Formula & Symmetry & System & Functional & Result \\
\hline
lithium barium phosphide (LiBaP) & #194 & (11-20) surface plane, 9.0 Å thick & MACE-MPA-0 (machine-learned potential) & surface energy 0.7 J/m2 \\
hafnium niobium oxide (HfNbO4) & #113 & neutral oxygen monovacancy (next to 2 Hf and 1 Nb), 24 atoms/cell & DFT (PBEsol) & density of states within about 0.4 eV of the Fermi level 0.422 states/eV per atom \\